Calculated properties

Task: estimate the HSE06 on r²SCAN geometries result for an In atom (bonded to 5 O; 3.72 Å from the defect) at an O vacancy holding one H (charge -1; as H on metal; the missing O was bonded to 1 In and 2 Ga; nearest metals In at 1.5 Å, Ga at 1.7 Å, Ga at 2.7 Å, Ga at 3.5 Å and In at 3.7 Å) in amorphous In-Ga oxide (In:Ga = 1:1) (remark: such values missed their lab check, which had only other elements; a learned potential made the glass; metals trap two of the electrons, and in HSE06 such forms are almost never as stable as charge +1).
Answer: ¹¹⁵In quadrupole coupling C_Q (eQV_zz/h) 158 MHz